Computed values

DD-PBE0 run on interstitial H in amorphous In2O3 (in cells of 150 atoms), Fermi level at the conduction band minimum, against ½H2 (remark: a learned potential made the glass; not checked against measurements) finished: inter-sample standard deviation of the defect formation energy at its most stable site, charge +1 = 0.10 eV, sample-to-sample spread (1σ) in the formation energy at the most stable site for charge -1, taking only the hydride form for charge -1 = 0.23 eV